{"compound": "Cd3ZnSe4", "space_group": "Pm", "method": "Stillinger-Weber (force field)", "total-energy difference E − E(ordered P21) [meV per atom]": 2.937}